At the TPSS level, M'-YTaO4 [P2/c] shows a m_h* (harmonic average over directions) of 1.868 m₀.
According to DFT-r2SCAN, thallous carbonate [C2/m, #12] (under biaxial strain of +4.5% in the (010) plane, other dimensions fixed) (remark: doubtful) has a m_h* (harmonic average over directions) of 3.800 m₀.
According to DFT-PBEsol, In2Al5As7 [I-4m2] has a m_h* (harmonic average over directions) of 0.179 m₀.
At the PBE+D3(BJ) level, InGaS2 [R3m, #160] shows a m_h* (harmonic average over directions) of 0.308 m₀, a modulus of rigidity (Hill average) of 18.81 GPa, a modulus of elasticity (Hill average) of 47.20 GPa, a stiffness matrix element C11 of 89.96 GPa and a stiffness matrix element C12 of 25.78 GPa.
According to WC, Na2La2Ti3O10 [I4/mmm, #139] (remark: doubtful) has a m_h* (harmonic average over directions) of 1.642 m₀.
According to DFT-PBE, tetragonal potassium hexachlorostannate(IV) (+1.5% [001] uniaxial strain) (remark: doubtful) has a m_h* (harmonic average over directions) of 1.904 m₀.
At the DFT-PBEsol level, BaSrTi2O6 [Pm] (remark: doubtful) shows a m_h* (harmonic average over directions) of 1.143 m₀.
At the LAK level, protactinium oxytribromide [C2/m, #12] (under +3.6% shear between [100] and [010]) (remark: doubtful) shows a m_h* (harmonic average over directions) of 2.108 m₀.
According to mBJ, CdSnO2 [P4mm] has a m_h* (harmonic average over directions) of 0.885 m₀.
According to DFT (LDA), InCu7O4 [C2/m, #12] (-0.5% [001] uniaxial strain) has a m_h* (harmonic average over directions) of 1.432 m₀.
According to revPBE, GaYO3 [R-3c, #167] has a m_h* (harmonic average over directions) of 1.203 m₀.
At the RPBE level, Ca3AsSb [Pmm2, #25] (+1% (001) biaxial strain) (remark: doubtful) shows a m_h* (harmonic average over directions) of 0.756 m₀.
At the GLLB-SC level, B3PAsSb [P3m1, #156] shows a m_h* (harmonic average over directions) of 0.275 m₀.
At the DFT-PBE level, niobia [I4/mmm, #139] (remark: doubtful) shows a m_h* (harmonic average over directions) of 1.470 m₀.
At the DFT-r2SCAN level, Si5GeN8 [Pm] (+3% biaxial strain in the (001) plane, other dimensions held) shows a m_h* (harmonic average over directions) of 1.060 m₀ and a direction-averaged in-plane stress σ_ip (positive for tension) of 15.58 GPa.
According to rev-vdW-DF2, Ge2SbScTe5 [P3m1] (+1% uniaxial strain along [1-100]) has a m_h* (harmonic average over directions) of 0.130 m₀, an elastic strain energy of 0.527 meV atom⁻¹ and a uniaxial tensile stress (negative in compression) of 0.597 GPa.
At the DFT-r2SCAN level, Hf3GeO8 [Pmmm, #47] shows a m_h* (harmonic average over directions) of 1.997 m₀.
According to DFT-PBE, SnGeO4 [P21/c, #14] (+0.5% (001) biaxial strain) has a m_h* (harmonic average over directions) of 1.532 m₀, an elastic strain energy of 0.390 meV atom⁻¹ and a direction-averaged in-plane stress σ_ip (positive for tension) of 1.435 GPa.
Experiment gives ZnTe (F-43m) a hole mass of 0.65 m_e (298 K). According to DFT (LDA), zinc telluride [F-43m, #216] has a m_h* (harmonic average over directions) of 0.183 m₀.
At the DFT-PBEsol level, Hf2ZrTiO8 [P2/m] (+1% uniaxial strain along [001]) shows a m_h* (harmonic average over directions) of 2.035 m₀, an elastic strain energy of 0.464 meV atom⁻¹ and a uniaxial tensile stress (negative in compression) of 1.359 GPa.
According to DFT-r2SCAN, iodine(V) oxide [P21/c, #14] (-3% (010) biaxial strain) has a m_h* (harmonic average over directions) of 1.620 m₀, an elastic strain energy of 5.204 meV atom⁻¹ and a direction-averaged in-plane stress σ_ip (positive for tension) of -1.845 GPa.
According to DFT-PBE, GaAlAs2 [P3m1, #156] has a m_h* (harmonic average over directions) of 0.143 m₀.
At the rev-vdW-DF2 level, lithium metasilicate [Cmc21, #36] (under biaxial strain of -3.6% in the (001) plane, other dimensions fixed) shows a m_h* (harmonic average over directions) of 2.765 m₀, an elastic strain energy of 16.30 meV atom⁻¹ and a direction-averaged in-plane stress σ_ip (positive for tension) of -7.954 GPa.
At the DFT-r2SCAN level, Sr2HfPbO6 [Fm-3m, #225] shows a m_h* (harmonic average over directions) of 1.280 m₀, a modulus of rigidity (Hill average) of 80.81 GPa, a modulus of elasticity (Hill average) of 206.2 GPa, a stiffness matrix element C11 of 293.4 GPa and a stiffness matrix element C12 of 83.01 GPa.